{"formula": "BeZnSi2P4", "sg": "I-4", "case": "Bi substituting for Zn, 1 in 5", "xc": "PBEsol+D3(BJ)", "remark": "doubtful: it includes the strain energy of another functional's geometry", "ΔE_sub [eV]": 3.22}
{"formula": "Ga3CuBa", "sg": "#107", "case": "neutral copper vacancy, 25-atom supercell, elemental reference states", "xc": "r2SCAN+D3(BJ)-ATM", "formation energy E_f [eV]": 0.81}
{"formula": "Al2Ge2O7 (001) surface", "sg": "#15", "case": "9.1 Å thick film", "xc": "LDA", "remark": "doubtful: it includes the strain energy of another functional's geometry", "γ_surf [J m⁻²]": 1.33}
{"formula": "VP4", "case": "(001) film, about 8 Å thick", "xc": "BLYP", "remark": "doubtful: this method may have relaxed the cell to another structure than the given one", "N(E) within ~0.2 eV of E_F [states/eV per atom]": 0.580}
{"formula": "Fe2Co4Ni3Pd", "sg": "P1", "xc": "PET-OMat-S (machine-learned potential)", "formation energy from the elements [eV per atom]": 0.02}
{"formula": "La6Pd9Au3SiSb11", "sg": "C222", "xc": "optB88-vdW", "N(E) within ~0.4 eV of E_F [states/eV per atom]": 0.387}
{"formula": "La6CN2O3", "sg": "#12", "case": "neutral lanthanum vacancy (next to 2 C, 1 N and 3 O), cell size N_atoms = 36", "xc": "HSE06", "N(E) within ~0.4 eV of E_F [states/eV per atom]": 0.157}
{"formula": "Ba5Bi3O", "sg": "Fmmm", "case": "neutral O vacancy, 36-atom cell, from the pure elements", "xc": "vdW-DF2", "remark": "doubtful: it includes the strain energy of another functional's geometry", "formation energy E_f [eV]": 5.63}
{"formula": "Ti3Ir", "sg": "Immm", "case": "(010) surface, 4.4 Å film", "xc": "PBEsol", "N(E) within ~0.2 eV of E_F [states/eV per atom]": 1.715}
{"formula": "In8RhCa2", "sg": "#123", "case": "neutral indium vacancy (site 1 of 3), cell size N_atoms = 33", "xc": "r²SCAN", "N(E) within ~0.4 eV of E_F [states/eV per atom]": 0.406}
{"formula": "ramsdellite TiO2", "sg": "Pnma", "case": "Sb substituting for Ti, 6.25% Sb", "xc": "r²SCAN", "total spin moment m_s of the cell [μ_B]": 1, "largest local magnetic moment (spin contribution) [μ_B]": 0.203}
{"formula": "Li2HgSiSe4", "sg": "I-42m", "case": "(100) surface, 8.6 Å film", "xc": "EV93", "electron affinity [eV]": 3.91}
{"formula": "ZnCdMg4Se6", "sg": "#10", "case": "neutral selenium vacancy (site 2 of 4), cell size N_atoms = 48", "xc": "HSE06", "calculated largest spacing between adjacent energy levels near the Fermi level [eV]": 1.163, "calculated gap between the highest occupied and lowest unoccupied levels [eV]": 1.163}
{"formula": "CoY3 (100) surface", "sg": "#62", "case": "3.4 Å thick film", "xc": "r²SCAN", "E_vac − E_F [eV]": 2.72}
{"formula": "SbSeCl", "sg": "#11", "case": "nanosheet, 1-layer slab", "xc": "HSE06+D3(BJ)", "calculated band gap [eV]": 1.81}
{"formula": "Cr2SbTe6", "sg": "P-31m", "xc": "r²SCAN", "remark": "not the ground state", "bulk modulus K [GPa]": 34}
{"formula": "Ca2NiCuSn4", "sg": "Amm2", "case": "(110) surface, 7.8 Å film", "xc": "HSE06", "E_vac − E_F [eV]": 3.88}
{"formula": "In3NiPd", "sg": "#164", "xc": "HSE06", "remark": "doubtful: it includes the strain energy of another functional's geometry", "formation energy from the elements [eV per atom]": -0.45}
{"formula": "AlPt2Pd", "sg": "#123", "xc": "MACE-MPA-0 (machine-learned potential)", "Hill shear modulus [GPa]": 75.27, "E_Hill [GPa]": 200.4, "E_mix (ref. Pt3Al and Pd3Al, both Pm-3m) [meV/atom]": -7.126, "ν_H": 0.331, "polycrystalline longitudinal sound velocity [km/s]": 4.545, "transverse elastic wave velocity in the polycrystal [km/s]": 2.284}
{"formula": "WMo3Ta4N4", "sg": "#107", "xc": "r²SCAN", "atomic volume [Å^3/atom]": 12.4}
{"formula": "Rh5AgSe8", "sg": "#216", "case": "tellurium on the selenium site (next to 4 Rh), 12.5% Te doping", "xc": "vdW-DF3-opt2", "N(E) within ~0.4 eV of E_F [states/eV per atom]": 0.536}
{"formula": "Ag4C4N4Te3S", "sg": "Pm", "xc": "M06-SX", "calculated band gap [eV]": 2.87}
{"formula": "Ba2Sr2Se3Te", "sg": "I4/mmm", "xc": "GLLB-SC", "remark": "doubtful", "harmonic mean of the directional hole effective masses [m_e]": 0.491}
{"formula": "Ga6AlN7", "sg": "I-4m2", "case": "C substituting for N (site 2 of 4), 7.14% C", "xc": "r²SCAN", "unit-cell parameter a [Å]": 3.164, "unit-cell parameter c [Å]": 31.70, "⟨d_NN⟩ (dopant site, 4-fold coordination) [Å]": 1.975, "volume change per atom [%]": 0.869}